First-principles data

* Ti2PdNiSi2 (space group Pmc21, No. 26): PBE volume 14.1 Å³/atom
* Cd2STe (space group R3m, No. 160), neutral V_Cd (next to 1 S and 3 Te), 28-atom supercell: r2SCAN (remark: doubtful) net spin moment of the cell 0.500 μB, largest spin moment on one atom 0.079 μB
* hexagonal tantalum disilicide, Ga_Si, 5.56% Ga substitution: PBE density of states within about 0.4 eV of the Fermi level 0.289 states/eV per atom
* Sn4S7O (space group P1, No. 1): MACE-MPA-0+D3(BJ) (machine-learned potential) bulk modulus 72 GPa